First-principles data

## cesium silver chloride CsAgCl2 in #63, interstitial Cl (Cl_i)
r²SCAN+rVV10 with HSE06 band edges results
remark: further charges may be stable
emission bandwidth at 300 K for electron capture by a center of charge 0: 0.51 eV

## Mg2GeS4 in Pnma, F on S's site, site 8d at 0.17 0.52 0.25
r²SCAN with HSE06 band edges results
remark: further charges may be stable
300 K emission peak width (FWHM) for capture of a VBM hole by the -1 charge state: 0.53 eV